[DFT (PBE)] CoRh (11-20) in #166, 7.9 Å slab: mean distance to the nearest neighbour = 2.485 Å, distance between the film's outermost nuclei = 6.528 Å, shortest distance between two atoms = 2.400 Å
[HSE06@PBE] AsGaILi (11-20) in #160, 8.3 Å slab: electron affinity = 3.53 eV
[HSE06 hybrid DFT] gallium antimonide, Cd_{Ga}, Cd doping level: 12.5% (remark: doubtful): net spin moment of the cell = 0.250 μB, largest spin moment on one atom = 0.028 μB
[HSE06 hybrid DFT] BaSrMoO4 in I4mm: calculated band gap = 0.00 eV